formula, space group, system, theory, remark, result
hydroxylated monoclinic HfO2(001) surface (7.6 bridging OH/nm²), -, "C atom (in C8H25HfN4; bonded to 3 H and N; C-N 1.47 Å; one of 2 alike) of reacted Hf(NMe2)4 (turned into C8H25HfN4 (with H from the slab, on Hf and O)), adsorbate coverage of 0.95 per nm²", PBEsol ΔSCF on r2SCAN+rVV10 geometries, not checked against measurements; other products may be lower, "core-level C 1s binding-energy shift (relative to C bonded to 3 H and N in gaseous Hf(NMe2)4, a mean over 8 such atoms) -0.96 eV"
excess Ni atom in non-crystalline SrTiO3, -, "defect charge 0, energetically preferred site of each cell, arithmetic mean over cells", DD-PBE0 on r2SCAN geometries, not checked against measurements; a learned potential made the glass, solution energy (against a free Ni atom) -1.79 eV
wurtzite AlN, P63mc, "Be on Al's site next to Ca on Al's site, charge -1, spin 1/2, about C1 symmetry, nucleus: Al with 4 N at 1.86 to 1.90 Å, 1.9 Å from the atom with the most spin", DD-PBE0 on HSE06 geometries, -, quadrupole coupling eQVzz/h of ²⁷Al -4.36 MHz; net spin on the atom (in its Voronoi cell) -0.001 electrons
amorphous SiO2 with 4.1 OH per nm², -, "etch step (*O)Si(OH)3 + H2O(g) + H2O(g) → *OH + H2O(g) + Si(OH)4(g) (H2O breaking the last Si-O back bond, with a second H2O as the proton's relay; once the site has reacted with 2 H2O), at the Si that starts bonded to O at 1.62, O at 1.63, O at 1.63 and O at 1.63 Å, whose 1.63 Å bond breaks, 1.45 nm² cell", rev-vdW-DF2//r2SCAN+rVV10, "r2SCAN+rVV10 missed its lab check on barriers; one patch of a glass that a learned potential made; one site of one small amorphous model; the saddle may be that of another motion; the surface is metastable, as it has a lower form", "activation barrier (from the adsorbed state) 1.70 eV; transition-state energy (relative to the separated reactants) 0.30 eV; reverse barrier (from the adsorbed products) 1.26 eV; overall barrier (largest rise from any state to a later one, desorption included) 2.10 eV"
amorphous InGaZnO4 of low density (4.75 g/cm³), -, interstitial H (charge -1; with two electrons trapped on metals), r²SCAN, not checked against measurements; a learned potential made the glass; with the core hole its sign may differ; some sites may ionize in a larger cell; some sites aren't minima in HSE06; some sites include a lasting rearrangement of the glass; most sites are probably less stable than at charge +1, "scatter (1σ) of the initial-state O 1s binding-energy shift (among 34 sites, each averaged over the O other than a hydroxyl's within 4 Å of the defect, relative to the same atoms without it) 0.14 eV"
hydroxylated alpha-Al2O3 (0001) carrying 15.3 × 10¹⁴ bridging OH/cm², -, "band of the antisymmetric deformation of CH3 bonded to Si (4 modes per cell) at the reacting site after the step O-H* + O-SiMe2(NMe2)* → (O)2SiMe2* + HNMe2 (earlier: SiMe2(NMe2)2 binds at O-H and loses NMe2 as HNMe2), cell area 1.4 nm²", PBEsol, not checked against measurements; the product may have lower forms, "infrared intensity (per cell, field normal to the surface) 2.9 km/mol"
"substrate-free ZrO2 film with a thickness of 6 cation layers, cut parallel to the (010) plane of the polar Pca21 crystal", -, "polar axis: c, supercell: 2×1 (54 Å²), surfaces: bare, defects per supercell: 2 Gd_Zr + 1 V_O, dopant position: second cation layer", PBEsol on r2SCAN+rVV10 geometries, not checked against measurements; the doped film is only metastable, solution energy (taking up bixbyite Gd2O3 and giving off monoclinic ZrO2) -0.014 eV per Gd; change on doping in the vacuum-level step (face near the dopants minus far face) 0.26 eV
TiSi2O6 glass, -, "one NO molecule, min.-energy site, 1 cell, d(center–nearest atom) = 2.79 Å in pristine glass, min. contact d(N···Ti) = 2.64 Å", rev-vdW-DF2 on r2SCAN+rVV10 geometries, not checked against measurements; a learned potential made the glass; the search can miss sites where the gas takes an electron or reacts, "solution energy (from the free gas, negative if bound) -0.38 eV"
W diffusion along the Σ7 (321)[-111] symmetric tilt grain boundary in fcc Rh, -, -, PBEsol, the same calculation in r2SCAN missed its lab check, segregation energy from its most stable site in bulk Rh (negative if bound) -0.03 eV
elementary step Ir(CH2CHCH2)(CO)3* + O* → Ir(CH2CHCH2)(CO)2* + CO2* on Ir(100), -, -, RPBE//rev-vdW-DF2, this method puts whole depositions too far uphill, reaction energy (each species adsorbed separately) 0.55 eV
cleavage of AlH(CH3)2I* into AlH(CH3)2* and I* on the Al/Cu-terminated (101) surface of θ-phase CuAl2, -, -, r2SCAN+rVV10//rev-vdW-DF2, this method puts whole depositions too far uphill; a bond is so stretched that an adsorbate may be little more than its pieces, reaction energy (each species adsorbed separately) 0.02 eV
zinc-blende InAs, F-43m, "interstitial Mg, charge +2, no free-carrier scattering", r2SCAN + T-matrix and Boltzmann transport, this method missed its lab check on dopants that give free carriers; the defect's scattering is probably a little low; the host's gap nearly or wholly closes in this functional, threshold defect concentration (lowering the lattice thermal conductivity at 300 K by 10%) 1.8e+19 cm⁻³; threshold defect concentration (lowering the lattice thermal conductivity at 300 K by 50%) 3.6e+20 cm⁻³
non-crystalline In-Ga oxide of metal composition In:Ga = 2:1, -, "O atom (bonded to 2 In and 2 Ga; 2.85 Å from the defect) at an O vacancy holding two H (charge 0; as two H on metals; the missing O was bonded to 1 In and 2 Ga; nearest metals Ga at 1.9 Å, Ga at 2.0 Å, In at 2.5 Å, In at 3.1 Å and In at 3.3 Å)", r²SCAN, such values missed their lab check; a learned potential made the glass, quadrupole coupling C_Q of ¹⁷O -2.57 MHz; field-gradient asymmetry η 0.80
2H-MoSe2, P63/mmc, "interstitial Ti, with the pure elements as reservoirs", r2SCAN+rVV10 with HSE06 band edges, a lower state may be missing; not checked against measurements, formation energy with Fermi level in mid gap 1.05 eV; most stable charge with Fermi level in mid gap 2 e
bare TiN(100), -, "O atom (in C3H7O; bonded to C, and to Ti of the surface) of the adsorbed product of the step Ti(OiPr)4 → Ti(OiPr)3* + OiPr*, coverage 0.86 per nm²", PBEsol ΔSCF on r2SCAN+rVV10 geometries, not checked against measurements; not fully relaxed in its magnetic state; the product may have lower forms; the hole is probably overscreened in this small cell, "core-level O 1s binding-energy shift (relative to O bonded to C and Ti in gaseous Ti(OiPr)4, after adding the adsorbate-free surface's work function) -2.19 eV"
cubic indium oxide, -, "complex formed by a N atom occupying an O lattice site and a Sn atom occupying an In lattice site, charge +1, spin 1/2, on the In site with 6 O at a mean 2.18 Å, about C1 symmetry, nucleus: N with 1 Sn at 2.12 Å and 3 In at 2.17 to 2.51 Å, part of the defect and with the most spin", HSE06, -, principal ¹⁴N hyperfine value (smallest in size) -12.1 MHz; principal ¹⁴N hyperfine value (middle in size) -12.6 MHz; principal ¹⁴N hyperfine value (largest in size) 97.9 MHz; core-polarization part of the isotropic ¹⁴N hyperfine coupling -38.2 MHz